Computed values

[r2SCAN+rVV10] gaseous methoxo(methyl)bis(methylcyclopentadienyl)hafnium (Hf(MeCp)2Me(OMe)), C atom (bonded to 3 H and C; one of 2 alike), isolated molecule: bond length C-H = 1.09 Å, bond length C-C = 1.49 Å
[r2SCAN on HSE06 geometries] alpha-quartz SiO2, copper atom occupying a silicon lattice site (CuSi), charge +1, spin 2, about C2 symmetry, nucleus: Si with 4 O at 1.59 to 1.69 Å, 3.36 Å from the atom with the most spin, mean of 2 alike (remark: a lower, rearranged state exists; the isotropic part lacks core polarization): isotropic ²⁹Si hyperfine coupling a = 8.98 MHz, axial ²⁹Si hyperfine coupling b (A∥ = a + 2b) = -0.30 MHz
[DFT (LDA)] tetragonal (P42/nmc) Hf0.5Zr0.5O2 with Ce on 6.25% of the cation sites, clamped to the polar phase's (001) plane at 0% biaxial strain, in its own lowest orientation, one quasi-random Hf15Zr15Ce2O64 cell (remark: not checked against measurements): shortest edge of the pseudocubic cell = 5.025 Å, middle edge of the pseudocubic cell = 5.031 Å, longest edge of the pseudocubic cell = 5.215 Å
[detailed balance with unit sticking on optB88-vdW//rev-vdW-DF2] Al/Co-terminated CoAl(110) surface with adsorbed CpAl(CH3CH(CH2)CH3)2 (remark: the same calculation in rev-vdW-DF2 missed its lab check on binding energies): log10 of the desorption rate constant in s⁻¹ (200 °C) = -9.4, log10 of the desorption rate constant in s⁻¹ (300 °C) = -4.1, log10 of the desorption rate constant in s⁻¹ (400 °C) = -0.4
[r2SCAN+rVV10] Rh on free-standing pristine 1L h-BN under +4% biaxial strain (tensile), at the first-order saddle point of the penetration path: deformation energy of the sheet = 9.75 eV
[ωB97M-V//ωB97X-D3(BJ)] the gas-phase dissociative ionization e⁻ + Si(vinyl)3 → Si(vinyl)2 + C2H3⁺ + 2 e⁻ (remark: not checked against measurements): thermochemical threshold energy at 0 K = 11.30 eV
[HSE06 on r2SCAN+rVV10 geometries] cubic zinc-blende AlN with 25% of the cations substituted by Ca and 25% by Hf, relaxed lattice parameters and positions (zero stress), one Al24Ca12Hf12N48 SQS, no configurational averaging (remark: not checked against measurements): highest filled level relative to the wurtzite phase's (aligned at the anions) = -0.05 eV, lowest empty level relative to the wurtzite phase's (aligned at the anions) = -0.40 eV
[PBEsol on r2SCAN+rVV10 geometries] Ag(001)/P4mm-KNbO3(001)/Ag(001) junction in short circuit, thickness 16 cation planes, terminated by NbO2 at the lower and KO at the upper interface, face-centered cubic silver strained to match the film, abrupt junctions, single domain, P spontaneously reversed to point to the top electrode (remark: not checked against measurements; sensitive to the k-mesh; carriers spilled into the film in r2SCAN+rVV10, so barriers and fields reflect a pinned band edge, not the interface): out-of-plane electric field in the film (negative if it opposes the polarization) = 3.6 MV/cm
[r2SCAN with semicore states] InGaZnO4 (amorphous, low density, 5.24 g/cm³), O atom (bonded to 2 In and 2 Zn at 1.91 to 2.22 Å), defect-free quenched configuration #4 (remark: such values missed their lab check; a learned potential made the glass): quadrupole coupling C_Q of ¹⁷O = 2.74 MHz
[DFT-r2SCAN] Cu at the Σ19 (116)[1-10] symmetric tilt grain boundary in bcc Mo, 1 solute atom per 0.61 nm² (remark: not checked against measurements): free-surface segregation energy from a substitutional site in bulk Mo (negative if bound) (solute left where the cleavage finds it) = -1.73 eV
[DFT-HSE06] interstitial atom of Cl sitting inside the free-standing BiOCl monolayer (remark: the defect holds the carrier little better than the perfect sheet does; the same atoms are lower as another defect; such values missed their lab check): transition level above valence band (+2/+1) = 0.05 eV, transition level below conduction band (+2/+1) = 3.72 eV, transition level relative to the vacuum level (+2/+1) = -8.13 eV
[rev-vdW-DF2] adsorbed Nb monomer on clean θ-TaN(0001) (Ta-terminated) (remark: the same calculation in r2SCAN+rVV10 missed its lab check on barriers): hopping diffusion barrier in the easiest direction = 0.142 eV
[DFT-r2SCAN] asymmetric 48.9° grain boundary (1 -4 0)/(-10 -2 7) (Σ51) in fcc Cu: excess volume per area = 0.29 Å, shortest Cu-Cu distance = 2.30 Å
[r2SCAN on HSE06 geometries] 4H-SiC, oxygen-hydrogen pair (O_{C}–H_{i}), 4H polytype, charge 0, spin 1/2, on the quasi-cubic site of C, about C1 symmetry, nucleus: O with 2 Si at 1.64 to 1.65 Å, part of the defect, 2.61 Å from the atom with the most spin (remark: this charge is never the stable one; in a test radical the isotropic part was over 25% off the all-electron value): isotropic ¹⁷O hyperfine coupling a = -26.5 MHz, axial ¹⁷O hyperfine coupling b (A∥ = a + 2b) = -7.35 MHz
[r2SCAN-D4/SMD//B3LYP-D4] aqueous-phase scission of the germanium–silicon bond in Ge(GeH3)2(OH)-SiH3 (a molecular model for SiGe) by HF, direct mechanism with no adduct intermediate, 3 additional explicit waters, etchant concentration 1 mol/L (remark: this method missed its lab check; the change with temperature is unreliable; ωB97M-V's barriers for Ge and SiGe are far above those from measured etch rates): log10 of the Eyring rate per bond in s⁻¹ (80 °C, 1 mol/L of etchant) = -10.3
[rev-vdW-DF2] cyclo[C(CH3)CH2CH2CH2CH] adsorbed on Sc/Si-terminated ScSi(010) (axes c < a < b) (remark: this method missed its lab check; the program warned about an electronic state): adsorption energy (negative if bound) = -0.87 eV, formation energy (against CH4(g) and H2(g)) = 4.38 eV